We ran GGA-PBE on Cd2 Se2 Te3 Zn3 (R3m, rhombohedral) and found that its V/N is 30 Å³ per atom. We ran HSE03 on normal spinel Mg2SnO4 (at 10 GPa) and found that its computed Eg is 3.7 eV. We ran DFT-LDA on Hg1 Pb1 Se2 (P3m1, trigonal) and found that its conduction-band effective mass is 0.12 m₀. We ran r2SCAN+rVV10 on sulvanite Cu3TaS4 (at the lattice parameters of Cu3TaSe4) and found that its VRH Poisson's ratio is 0.187, its polycrystalline longitudinal sound velocity is 3.606 km s⁻¹, its speed of sound (shear waves, polycrystal) is 2.238 km s⁻¹ and its θD from elastic constants is 261.7 K. When GaAl2As3 (P3m1) is calculated with WC, the computed Eg is 0.8 eV. When Nd1 O3 Y1 (P3m1, trigonal) (at 4 GPa) is calculated with PET-OMat-S (machine-learned potential), the V/N is 14 Å³ per atom. When AsI3 (R-3) (at 0.5 GPa) is calculated with r2SCAN+D3(BJ), the computed lowest direct band-gap energy E_dir is 2.284 eV. We ran GGA-PBEsol on Ba2 Fe1 O6 Ta1 (P4/mmm, tetragonal) and found that its formation energy is -2.6 eV/atom. We ran GGA-PBE on Mg6 Se8 Sn1 Zn1 (C2/m, monoclinic) (ε_biax = -3% in the (001) plane) and found that its ΔE vs. the undeformed cell is 15.29 meV per atom and its half-trace of the in-plane stress tensor (compression negative) is -3.907 GPa. We ran rSCAN on CuIn2GeO6 (P-6m2) (remark: doubtful: it includes the strain energy of another functional's geometry) and found that its formation energy is -1.5 eV/atom. When Re1 S8 Ta1 W2 (P-6m2, hexagonal) (-1% [11-20] uniaxial strain) is calculated with PBE+D3(BJ), the density of states N(E) averaged over approximately EF ± 0.4 eV is 0.367 states/eV per atom, the electron spin polarization in an energy window around EF is 13.28 %, the largest on-site spin moment is 0.389 μB, the ΔE vs. the undeformed cell is 1.005 meV per atom and the uniaxial tensile stress (negative in compression) is -1.752 GPa. When Ag1 Al2 Cu1 (P-6m2, hexagonal) (-1.5% (0001) biaxial strain, out-of-plane dimension fixed) is calculated with PET-MAD-S 1.6 (machine-learned potential) (remark: without LO-TO splitting), the highest phonon wavenumber at q = 0 (without LO–TO splitting) is 300 cm⁻¹. We ran PBE+D2 on In4 S1 Se3 (P3m1, trigonal) and found that its orientationally averaged effective hole mass (harmonic average) is 0.140 m₀. We ran GGA-PBE on In2 N4 Sc1 Y1 (Pmmm, orthorhombic) (Pmm2 ordered phase, 62% dissimilar pairs) and found that its energy relative to the Pmm2 ordering with 46% unlike pairs is 23.75 meV per atom. We ran GGA-PBE on Cl2 Li5 P1 S4 (Amm2, orthorhombic) (ε_biax = -0.5% in the (001) plane) and found that its orientationally averaged effective hole mass (harmonic average) is 1.412 m₀, its ΔE vs. the undeformed cell is 0.187 meV per atom and its half-trace of the in-plane stress tensor (compression negative) is -0.341 GPa. When Al1 N2 P1 (P3m1, trigonal) is calculated with PBE+D3(BJ), the ρ is 2.791 g/cm3, the average nearest-neighbour interatomic distance is 1.807 Å, the a is 3.082 Å, the cell length c is 18.66 Å and the mean bond length between the P site and its 3 nearest neighbours is 1.831 Å.